First-principles data

* a free-standing (010) film of 6 cation layers cut from brookite (Pbca) TiO2, indexed on a 9.2 × 5.4 × 5.1 Å cell, with 2 HF taken up on each face per 47 Å² cell: r²SCAN on r²SCAN+rVV10 geometries (remark: not checked against measurements) surface formation energy (mean of both faces, relative to the crystal and free HF at 0 K) 0.01 J/m^2, ΔE_ads per HF vs. the bare slab (exothermic if negative) -1.547 eV